DFT results

Q: What does DFT (r2SCAN) give for La3Ni9Si2 (space group Immm)?
A: The ρλ along the worst axis is 39.2 ×10⁻¹⁶ Ω m².

Q: What does DFT (r2SCAN) give for Y4RuRh2 (space group I4/mmm)?
A: The volume-normalised absorption cross-section of a small spherical particle in water over 400–700 nm is 19 μm²/μm³ and the volume-normalised absorption cross-section of a small spherical particle in water over 700–1350 nm is 6.3 μm²/μm³.